Simulation summary

hexagonal gallium mononitride, complex of a N interstitial and a Fe-on-Ga substitution, charge +2, spin 2, about C1 symmetry, nucleus: N with 1 Fe at 1.93 Å and 3 Ga at 1.96 Å, 1.93 Å from the atom with the most spin
functional: DD-PBE0 on HSE06 geometries
remark: may be spin-contaminated
isotropic ¹⁴N hyperfine coupling a: 4.90 MHz
axial ¹⁴N hyperfine coupling b (A∥ = a + 2b): 1.15 MHz
quadrupole coupling eQVzz/h of ¹⁴N: -0.69 MHz
net spin on the atom (in its Voronoi cell): 0.194 electrons